Calculated properties

With PBE+D3(BJ), we obtain for a 2D form of Bi1 Sb1 Se3 [Cm, no. 8] (2 layers) (remark: doubtful) an electron affinity (EA) of 5.01 eV.
With HSE06, we obtain for a 2D form of S4 Sn1 Zr1 [P2/m, no. 10] (4 layers) an electron affinity (EA) of 6.22 eV.
With PBEsol+U+D3, we obtain for the (100) surface of lanthanum copper oxysulfide (LaCuOS) [P4/nmm, no. 129] (4.0 Å film) an electron affinity (EA) of 2.80 eV.
With LDA, we obtain for the (100) surface of magnesium metagermanate (MgGeO3) [C2/m, no. 12] (21.3 Å film) an electron affinity (EA) of 4.80 eV.
When Li3Sb (hexagonal, P63/mmc) is measured, the electron affinity is 2.9 eV (n-type photocathode). Calculations on the (11-20) surface of trilithium antimonide (Li3Sb) [P63/mmc, no. 194] (11.4 Å film) with HSE06@PBE yield an electron affinity (EA) of 3.35 eV.
With PBEsol, we obtain for the (11-20) surface of zinc tin nitride (ZnSnN2) [R3m, no. 160] (8.5 Å film) an electron affinity (EA) of 4.85 eV.
With PBE+D3(BJ), we obtain for a 2D form of ordered Sb2Se0.5S0.5Te2 [Pm, no. 6] (2 layers) (remark: doubtful) an electron affinity (EA) of 4.32 eV.
With PBEsol, we obtain for the (11-20) surface of wurtzite magnesium telluride (9.1 Å film) an electron affinity (EA) of 3.27 eV.
With LDA, we obtain for a 2D form of In1 Sc1 Se3 [P3m1, no. 156] (1 layer) (remark: doubtful) an electron affinity (EA) of 4.10 eV.
Calculations on the (010) surface of ordered In0.4Ga0.4Al0.2P [Imm2, no. 44] (4.0 Å film) with PBEsol yield an electron affinity (EA) of 3.81 eV.
Calculations on the (11-20) surface of InBP2 [P3m1] (3.6 Å film) with LDA yield an electron affinity (EA) of 4.61 eV.
Calculations on the (0001) surface of hexagonal LaCl3 [P63/m] (4.4 Å film) with HSE06@PBE yield an electron affinity (EA) of 2.02 eV.
With HSE06, we obtain for the (010) surface of As1 Cd1 [Pbca, no. 61] (7.8 Å film) an electron affinity (EA) of 3.62 eV.
Calculations on a film, in (010) orientation, of Al2 In1 P3 (about 12 Å thick ({110} on the underlying cubic axes)) with RPBE yield an electron affinity (EA) of 4.44 eV.
Calculations on the (110) surface of chalcopyrite CdGeAs2 [I-42d] (12.6 Å film) with HSEsol yield an electron affinity (EA) of 4.23 eV.
With LDA, we obtain for a 2D form of ordered W0.5Mo0.5S0.5Se1.5 [Pmn21, no. 31] (3 layers) (remark: doubtful) an electron affinity (EA) of 3.99 eV.